DFT results

formula, space group, functional, result
Y₃Pd₂, No. 148, r2SCAN, D_calc 6.49 g/cm3; energy relative to competing phases 12 meV/atom; E_coh 4.85 eV/atom; DOS(E_F) 1.04 per eV per atom
Pr₃CuN₃, No. 123, r2SCAN+rVV10, rigidity modulus 78 GPa; Young's modulus of elasticity 196 GPa
RbScO₂, No. 166, Boltzmann equation in r2SCAN, "relative coherence contribution to the lattice thermal conductivity at room temperature (BTE, r2SCAN) 2.23 %; r2SCAN Boltzmann-transport lattice thermal conductivity anisotropy (highest/lowest direction) at room temperature 1.60; minimum principal component of κ_ph(300 K) from the BTE at the r²SCAN level 6.13 W/(m·K); r2SCAN Boltzmann-equation mean phonon linewidth relative to frequency at room temperature 2.55 %; isotropic average of the lattice thermal conductivity at room temperature at the r2SCAN level 8.6 W/(m·K)"
Ti₅Co₆In, No. 65, r2SCAN, maximum local magnetic moment 1.35 Bohr magnetons; μ_0M 0.36 T; absolute DOS spin polarization at E_F 96 %; energy of the lowest non-ferromagnetic order relative to the ferromagnetic state 21 meV per magnetic atom